DFT results

Pca2₁ HfO2 with 3.12% Mg on cation sites, compensated by vacancies on 1.56% of O sites, (001)-oriented film at +1% epitaxial strain, biaxial, one Hf31MgO63 special quasirandom structure, uniform switching through the t-phase / r²SCAN+rVV10 (remark: the tetragonal structure is distorted) / transition-state cell volume normalized per cation site 33.64 Å3 / calculated Eg (at the transition state) 4.72 eV